First-principles data

formula  space group  system  functional  remark  result
MgO  Fm-3m  N on O's site next to Na on Mg's site, charge +1, spin 1/2, about Cs symmetry  r2SCAN on HSE06 geometries  this charge is never the stable one  net spin on all the Mg atoms 0.04 electrons; net spin on all the N atoms 0.71 electrons; net spin on all the Na atoms 0.00 electrons; net spin on all the O atoms 0.25 electrons
Rh(CH₂CHCH₂)(CO)₂* → Rh(CH₂CHCH₂)(CO)* + CO* on CH₂CHCH₂-precovered (2.0 nm⁻²) Al/Rh-terminated RhAl(110)  -  lateral cell area: 1.01 nm²  rev-vdW-DF2  this method missed its lab check on clean surfaces' barriers  activation barrier from the adsorbed reactant 0.33 eV; energy of the transition state relative to the gas-phase reactant -2.49 eV; energy of the transition state less that on the clean surface, both relative to the gas 0.18 eV
substitutional Sn on the Ni site in amorphous Ni₅₀Zr₅₀  -  site-averaged  r2SCAN  a learned potential made the glass  Bader charge of Sn -1.33 e; Bader volume of Sn 26.3 Å³; magnetic moment of Sn 0 μB; distance from Sn to its nearest atom 2.63 Å
monoclinic ZrO₂  P2₁/c  Zr-site Ti next to O-site F, charge -1, spin 1, on the O site with 3 Zr at a mean 2.09 Å, about C1 symmetry, nucleus: F with 2 Zr at 2.15 to 2.26 Å and 1 Ti at 2.20 Å, part of the defect, 2.2 Å from the atom with the most spin  HSE06  in a test radical the isotropic part was over 25% off the all-electron value  isotropic ¹⁹F hyperfine coupling a 21.4 MHz; axial ¹⁹F hyperfine coupling b (A∥ = a + 2b) -3.75 MHz
α-cristobalite SiO₂(101) with 4.9 Q³ silanols/nm²  -  C atom (in C8H17N2Ni; bonded to 2 N and C) of the adsorbed product of the step O-H* + Ni(iPr-amd)2 → O-Ni(iPr-amd)* + HiPr-amd (iPr-amd = N,N'-diisopropylacetamidinato), θ = 0.61 nm⁻²  PBEsol ΔSCF on r2SCAN+rVV10 geometries  its lab check passed, but had no case like this; the product may have lower forms; less sure, as electrons probably drifted into a level that the hole pulls down  core-level C 1s binding energy (from the vacuum level of the adsorbate-free surface, calibrated to one measured line) 292.33 eV
gaseous VH(NHMe)3⁺  -  singlet, cation of: hydridotris(methylamido)vanadium  ωB97X-D3(BJ)  -  Hirshfeld charge on the V atom 0.52 e; Hirshfeld charge on the lone H on the central V -0.06 e; Hirshfeld charge on each methylamido ligand 0.18 e
clean Ir(111)  -  band of the rock of CH3 bonded to C (mixed with the twist of CH2 bonded to C and Ir; the lower in wavenumber of 2 such; 2 modes per cell) at the reacting site before the step Et* + H* → C2H6 (earlier: C2H6 dissociates at a bond to H), A_cell = 1.0 nm²  rev-vdW-DF2  such values missed their lab check in r2SCAN+rVV10  harmonic wavenumber (intensity-weighted mean) 917 cm-1
alpha-Al2O3  R-3c  Ge on Al's site next to La on Al's site, in its lowest form at each charge  r2SCAN  the supercell may bias an open shell's anisotropy; not checked against measurements  slope of the formation energy with tensile biaxial strain in the (001) plane (charge +2, Fermi level at the valence band top) -455 meV/%; slope of the formation energy with tensile strain under uniaxial stress along [100] (charge +2, Fermi level at the valence band top, minimum over orientations) -168 meV/%; slope of the formation energy with tensile strain under uniaxial stress along [100] (charge +2, Fermi level at the valence band top, maximum over orientations) -146 meV/%
Cu  Fm3̄m  substitutional-interstitial Ir-C pair (Ir on the Cu site), supercell size: 108 sites  PBEsol on rescaled r2SCAN geometries  not checked against measurements; only an order of magnitude, with no vibrational entropy  log10 of the equilibrium pairing constant (the pairs' concentration over the product of the lone atoms', all per host atom, in dilute solution at 100 °C) 7.5; log10 of the equilibrium pairing constant (the pairs' concentration over the product of the lone atoms', all per host atom, in dilute solution at 400 °C) 4.5
As1 Ga1  -  As-site Se next to Ga-site Cu, minimum-energy configuration at every charge state  DD-r2SCAN  -  lowest principal value of the elastic dipole (positive if it expands the crystal) (charge 0) -5.3 eV; middle principal value of the elastic dipole (positive if it expands the crystal) (charge 0) 0.5 eV; highest principal value of the elastic dipole (positive if it expands the crystal) (charge 0) 0.6 eV
In1 N1  -  In-site Er, μ_Er = 0 eV and μ_In = 0 eV, referenced to the elements  r2SCAN with HSE06 band edges  an unsure finite-size correction; the guest's 4f shell is frozen; not checked against measurements  formation energy with Fermi level at valence band top (charge 0) -3.17 eV; formation energy with Fermi level in mid gap -3.17 eV
aqueous-phase reaction between Si(NH₂)₃(NHSiF₃) and H₃PO₄ giving SiF₃(OP(O)(OH)₂) and Si(NH₂)₄  -  1 M undissociated species in pure water, implicit solvent only  ωB97M-V/C-PCM//B3LYP-D4  checked against only a few measurements  Gibbs energy of reaction at 25 °C -0.1 kJ/mol
amorphous In-Ga-Zn oxide (In:Ga:Zn = 1:4:1)  -  O atom (bonded to 1 In and 2 Ga; 3.68 Å from the defect) at interstitial H (charge -1; as a hydroxyl; nearest metals Ga at 2.2 Å, Ga at 2.7 Å, Ga at 2.7 Å, Ga at 2.8 Å and In at 3.0 Å)  r2SCAN  such values missed their lab check; a learned potential made the glass; metals trap two of the electrons, and in HSE06 such forms are almost never as stable as charge +1; includes a lasting rearrangement of the glass  quadrupole coupling C_Q of ¹⁷O 5.24 MHz; field-gradient asymmetry η 0.78
gaseous SiCl3(hmds)  -  name: (bis(trimethylsilyl)amino)trichlorosilane  binary-encounter-Bethe (BEB) theory on G0W0 levels//ωB97X-D3(BJ)  not checked against measurements  total electron-impact ionization cross section at 10 eV 0.0309 Å²; total electron-impact ionization cross section at 12 eV 0.736 Å²; total electron-impact ionization cross section at 15 eV 4.96 Å²; total electron-impact ionization cross section at 20 eV 14.9 Å²; total electron-impact ionization cross section at 30 eV 28.5 Å²; total electron-impact ionization cross section at 50 eV 38.9 Å²
rearranged amorphous Si₃N₄ with F and NH  -  one impact of a neutral 35 eV Ar atom, normal incidence at 0 K, aimed 0.1 Å off the highest Si, the path missing an F 0.6 Å above the top by 0.69 Å and an Si 0.8 Å below the top by 0.10 Å, when the force on the projectile is largest  r2SCAN+rVV10 on r2SCAN geometries  not checked against measurements; one trajectory, not a mean; a learned potential made the glass  potential energy (relative to the slab at rest and the projectile far away) 10.47 eV
reaction Ni(iPr-dad)2* → Ni(CH3CH(CH3)NCHCHNC(CH3)CH3)(iPr-dad)* + H* on Ni/Si-terminated NiSi(111) precovered with 3.9 CH3 per nm²  -  1.54 nm² cell, iPr-dad: 1,4-diisopropyl-1,4-diazabutadiene  optB88-vdW//rev-vdW-DF2  the same calculation in rev-vdW-DF2 missed its lab check on clean surfaces' barriers  activation barrier from the adsorbed reactant 0.71 eV